Calculated properties

Σ27(115) grain boundary in Cu with S at interstitial site 1 | PET-MAD (a learned potential) | segregation energy per defect -0.161 eV | excess volume ΔV/A 1.12 Å
a (20-21) grain boundary in Ru with O in hole 1 and O in hole 3 | r²SCAN (on a learned potential's structure, coarse mesh) | segregation energy per defect -1.29 eV | grain boundary formation energy -0.717 J m-2
Σ9(221) grain boundary in Cu with C in hole 1 and C in hole 3 and its roomy atom taken out and its tight atom taken out | PET-MAD (a learned potential) | segregation energy per defect -0.249 eV | grain boundary formation energy 2.03 J m-2 | excess volume ΔV/A 1.48 Å
a (10-12) grain boundary in Ru with S in hole 1 and S for its roomy atom and S for its tight atom | PET-MAD (a learned potential) | segregation energy per defect -0.947 eV | grain boundary formation energy -1.91 J m-2 | excess volume ΔV/A 3.84 Å
second configuration of the Cu Σ19(331) GB with interstitial O at site 1 | r²SCAN | segregation energy per defect -0.877 eV | grain boundary formation energy 0.617 J m-2 | excess volume ΔV/A 0.394 Å | specific GB resistivity γ 0.5587 fΩ m²
2-fold supercell of the Σ = 13 (320) CSL boundary in molybdenum with a solute S atom occupying the compressed lattice site | r²SCAN | segregation energy per defect -1.76 eV | excess volume ΔV/A 0.391 Å | specific GB resistivity γ 0.793 fΩ m²
a Σ11(113) grain boundary in Rh with P in hole 2 | r²SCAN | segregation energy per defect -0.779 eV | grain boundary formation energy -0.539 J m-2 | excess volume ΔV/A 1.18 Å | specific GB resistivity γ 0.6154 fΩ m²
O-doped Mo Σ3(110) twist GB (interstitial site 3) | PET-MAD (a learned potential) | segregation energy per defect -1.90 eV | excess volume ΔV/A 0.290 Å